DFT results

tetragonal Pd₂Nd₂O₅ [P4₂/m] by r²SCANh (remark: 4f levels left out) → computed smallest direct gap 2.57 eV
La3CSb [Cmcm] by DFT-r2SCAN → ΔEf -0.7 eV atom⁻¹
tetragonal ordered ZnTe₀.₈Se₀.₂ [I-4] by DFT-r2SCAN → density ρ 5.57 g/cm^3, formation energy with respect to competing phases 9 meV per atom, atomisation energy per atom 2.51 eV atom⁻¹
cubic CdPd₃H [Pm-3m] by DFT-r2SCAN → computed band gap 0.0 eV
MgTi3N4 [R-3m], spin-orbit: if heavy by linear response in r²SCAN → electron-phonon coupling constant 0.70
tetragonal Ga₂TeSe₂ [I4₁md] by a fit to the RPA's screening (on r²SCAN's bands) → inverse screening length 1.16 Å⁻¹
rhombohedral Y₂PS [R-3m] by DFT-r2SCAN → electrical resistivity due to phonon scattering at room temperature in the direction of highest conductivity (r²SCAN plus any spin-orbit coupling correction) 14.39 micro-ohm cm
monoclinic SnCdSbP [Cc] by DFT-HSE06 → phonon thermal conductivity along a at room temperature from the BTE with HSE06 force constants 7.06 W/m·K, HSE06-BTE κl ∥ b at room temperature 6.53 W/m·K, phonon thermal conductivity along c at room temperature from Boltzmann transport calculations with the HSE06 hybrid functional 7.00 W/m·K, κ-weighted median phonon MFP (HSE06, BTE, 300 K) 215.7 nm, direction-averaged LTC in the isotopically pure limit at room temperature (phonon BTE at the HSE06 level) 7.14 W/m·K, relative contribution of four-phonon processes to the scattering of heat-carrying modes at room temperature, from the Boltzmann transport equation with HSE06 13.1 %